Compound	Case	Theory	Remark	Result
an extra Pt atom in amorphous HfO2	charge 0, mean over cells' lowest sites	r2SCAN meta-GGA	a learned potential made the glass	QB(Pt) -0.07 e; M_tot 0.0 Bohr magnetons
bare Pt(111) surface	surface Pt atom (bonded to 9 Pt, and to Cl of the adsorbate; level with the adsorbate-free surface's top heavy atom; one of 6 alike) beside the adsorbed product of the step SiH2Cl* → SiH2* + Cl* (earlier: SiH2Cl2 dissociates at its bond to Cl), areal coverage of 0.94 per square nanometer	r2SCAN on r2SCAN+rVV10 geometries	the program warned about the relaxation's electronic state; the product may have lower forms	Q_Bader of Pt (ground state) 0.06 e; final-state Bader charge of Pt, including the core-hole charge 0.10 e; range of initial-state Pt 4f7/2 core-level shifts among like atoms (max − min) 0.11 eV
bare monoclinic HfO2(-111)	Pt atom (bonded to 8 C) of intact adsorbed Pt(MeCp)Me3, coverage 0.76 per nm²	r2SCAN on r2SCAN+rVV10 geometries	-	Q_Bader of Pt (ground state) 0.50 e; final-state Bader charge of Pt, including the core-hole charge 0.46 e; adsorbate's uptake of Bader electrons in response to core ionisation (overstates the charge transfer) 0.12